DFT results

NpAsTe (P21/m) was studied in r2SCAN meta-GGA, where its volume equals 26.7 Å³/atom. Within HSE06 hybrid DFT, Al₂TeSe₂ (I4₁md) is found to have a calculated least direct gap of 3.39 eV. the Si–NH–Si(O)(O) dimer capped with H₃CO– (left) and –H (right) at a strain of −1% was studied in DFT (PBE), where its strain and crowding energy equals 0.58 eV per dimer and its ionisation energy equals 3.62 eV. Within r2SCAN+rVV10, the (01-18) surface of Ti4CH3 (R-3m) is found to have a surface energy of 1.97 J/m2.